At the r2SCAN ΔSCF level, an O atom (neighbours Ga at 1.83 Å (which has 4 O), In at 2.07 Å (6 O), In at 2.17 Å (4 O), In at 2.37 Å (6 O); 3.84 Å from the defect) at an O vacancy holding one H (charge -1; as H on metal; the missing O was bonded to 2 In and 2 Zn; nearest metals Zn at 1.7 Å, Zn at 2.0 Å, In at 2.3 Å, In at 2.4 Å and Ga at 3.5 Å) in amorphous 5:1:3 indium-gallium-zinc oxide (remark: not checked against measurements; a learned potential made the glass; it may ionize in a larger cell; metals trap two of the electrons, and in HSE06 such forms are almost never as stable as charge +1; without the cell's charged background, about 0.2 eV higher per unit of positive charge) shows a core-level O 1s binding-energy shift (relative to its element's mean in the defect-free film) of 0.02 eV.
At the r2SCAN+rVV10 level, SnS-structured monolayer PbSnSeTe with Sn and Se uppermost and Pb and Te lowermost (energy-minimized from a polar starting model) (remark: not checked against measurements; another form is lower than the polar one) shows a lattice constant along the armchair axis of 4.680 Å, a lattice constant along the zigzag axis of 4.395 Å, a thickness between its outer atomic planes of 2.90 Å, a polar displacement of the metals along the armchair axis of 0.322 Å, an in-plane 2D polarization of 235 pC/m and an electrostatic potential step (vacuum above minus below) of -0.402 V.